Simulation summary

bcc Mo Σ3 (112)[11̄0] symmetric tilt grain boundary containing Ir solute (area per solute atom of 0.73 nm²) was studied in GGA-PBEsol (remark: only its sign in r2SCAN was checked against measurements), where its change in ideal work of separation per segregant atom, Rice-Wang thermodynamic model, segregant at its most favourable site on either fracture surface (negative if embrittling) equals -0.27 eV.